At the HISS level, Cd at the In position in tetragonal ordered In₀.₅Ga₀.₃₇₅Al₀.₁₂₅Se (No. 111) (1 in every 8 substituted) shows a density of states N(E) averaged over approximately E_F ± 0.4 eV of 0.088 states/eV per atom.
According to r²SCAN, InGa3N2As2 (P3m1) has a lattice constant a of 3.650 angstrom and a lattice parameter c of 12.31 angstrom.
At the WC level, a film with its surfaces parallel to the (110) planes of GaPdBa (ca. 10 Å thick, in the ordered crystal's own setting, outermost Ba sites occupied by La) shows a calculated energy band gap of 0.0 eV.
According to GGA-PBEsol, the (100) face of triclinic Pd₁₃Si₂ (No. 2) (thickness t = 9.7 Å) has a density of states N(E) averaged over approximately E_F ± 0.2 eV of 0.909 states/eV per atom.
At the r2SCAN+rVV10+SOC level, orthorhombic ordered Cd₀.₅Zn₀.₅S (No. 31) shows a calculated minimum direct energy gap of 1.905 eV.
According to GGA-PBEsol, a neutral F interstitial in rhombohedral ZnSnGe₂O₆ (No. 146) (simulation box of 40 atoms) has a density of states N(E) averaged over approximately E_F ± 0.4 eV of 0.049 states/eV per atom.
According to r²SCAN, a film with its surfaces parallel to the (110) planes of AlRh₂Ta (t ≈ 10 Å, outermost Al atoms replaced with In) has a work function of 4.6 eV.
According to HISS+SOC, the (110) face of monoclinic AlBiTe₃ (No. 11) (thickness t = 11.1 Å) has an ionization potential of 5.9 eV.